Crystal	Symmetry	System	Theory	Remark	Substitution energy [eV]
SiGe	P2_1, no. 4	B replacing Si (BSi) (site 7 of 8), site fraction 1/16	PBE	doubtful	0.79